DFT results

mBEEF run on ScRhZnCd3 (space group R3m) (remark: doubtful: the gap is so narrow that the bands may be crossed or inverted) finished: theoretical electronic band gap = 0.13 eV
rev-vdW-DF2 run on Ra2AsI (space group R-3m) finished: average volume per atom = 44.9 Å³ per atom